* InMoO4 (space group Cmmm): r2SCAN+U shear modulus of elasticity 88 GPa, Young modulus 232 GPa
* Li8SnO6 (octalithium stannate) (space group R-3): hybrid DFT (HSE06) E_f -1.92 eV atom⁻¹
* Sc4Se3S2 (space group C2/m): DFT (r2SCAN) volume 21.5 Å³/atom
* HgZn3O4 (space group Pmn21): hybrid DFT (HSE06) net spin moment 0.00 μB/atom
* Fe3PdAs8 (space group P2/m): DFT (r2SCAN) largest atomic magnetic moment 1.57 Bohr magnetons, J_s 0.01 T, absolute DOS spin polarization at E_F 47 %
* LaY5Ag4 (space group P4/mmm): DFT (r2SCAN) D_calc 6.43 g/cm3, E_compound − E_competing phases 19 meV per atom, crystal binding energy relative to isolated atoms 3.84 eV atom⁻¹, N(E_F) 0.80 per eV per atom
* HfV2O6 (space group Pbcn): HSEsol (remark: the magnetic order is undecided) largest atomic magnetic moment 0.75 Bohr magnetons, J_s 0.26 T, energy change from FM to the most stable non-FM ordering 0.0 meV per magnetic atom
* TiTa3C4 (space group Pm-3m), dilute Pt solute: DFT (r2SCAN) C-site substitutional solution enthalpy of Pt 3.23 eV, ΔH_sol(Pt on C site) at saturation 4.02 eV, volume change per Pt atom substituting for C 14.9 Å^3